First-principles data

| Compound | Space group | Case | Functional | Remark | Result |
|---|---|---|---|---|---|
| ZrVTe4 | P-3m1 | 1 + 1 superlattice | HSEsol | - | maximum atom-resolved spin moment 1.899 Bohr magnetons |
| calcium manganese oxide CaMnO2 | Pmmn | periodic 4/4 multilayer | DFT-r2SCAN | not the ground state | maximum atom-resolved spin moment 4.540 Bohr magnetons |
| AgAlCuFeS4 | P2 | periodic 2/2 multilayer | MVS | not the ground state | maximum atom-resolved spin moment 3.718 Bohr magnetons |
| MnO2SSeSr2Zn | P3m1 | periodic 1/1 multilayer | DFT-PBEsol | - | maximum atom-resolved spin moment 4.200 Bohr magnetons; median energy of optical excitations 5.939 eV |
| ErVS4 | I41/amd | - | DFT-HSE06 | - | maximum atom-resolved spin moment 2.998 Bohr magnetons |
| wolframite-type manganese(II) molybdate | - | - | LDA+U | not the ground state | maximum atom-resolved spin moment 4.474 Bohr magnetons |
| BiBr2O2Sm | P4mm | periodic 1/1 multilayer | HSE06+D3(BJ) | - | maximum atom-resolved spin moment 4.909 Bohr magnetons |
| manganese zinc molybdenum oxide MnZnMo2O8 | P2 | periodic 1/1 multilayer | DFT-HSE06 | - | maximum atom-resolved spin moment 4.495 Bohr magnetons |
| gadolinium indate | P-3m1 | periodic 2/2 multilayer | PBEsol+SOC | - | maximum atom-resolved spin moment 6.729 Bohr magnetons; maximum magnitude of the site-projected orbital moment 0.015 Bohr magnetons |
| NdSeF | P4/nmm | - | r2SCAN0 | - | maximum atom-resolved spin moment 2.734 Bohr magnetons |
| lithium manganese bromide Li2MnBr4 | Cmmm | - | HISS | - | maximum atom-resolved spin moment 4.667 Bohr magnetons |
| V4MoWMnFe | Pm | 2 + 2 superlattice | DFT-PBEsol | doubtful: the k-mesh, or the interpolation on it, may be too coarse | maximum atom-resolved spin moment 0.147 Bohr magnetons |